{"formula": "Al3GePd3Pt", "sg": "R3", "xc": "DFT-PBEsol", "electronic DOS in a window of about ±0.4 eV centered on the Fermi energy [states/eV per atom]": 0.224, "mixing enthalpy with respect to R3 Pd4Al3Ge and R3 Pt4Al3Ge [meV/atom]": -16.03}